We ran PBEsol+DMFT on CrIr2Rh (space group #40) and found that its largest local d moment surviving at long times in the paramagnet is 0.650 Bohr magnetons, its largest unscreened (instantaneous) d-shell local moment is 2.196 Bohr magnetons and its quasiparticle mass enhancement 1/Z is 1.344.